[r2SCAN+U] NbV3O8 (Amm2, no. 38): shear modulus of elasticity = 98 GPa, E-modulus = 253 GPa
[r2SCAN+rVV10] LaHfSbO6 (P312, no. 149): shear modulus of elasticity = 58 GPa, E-modulus = 153 GPa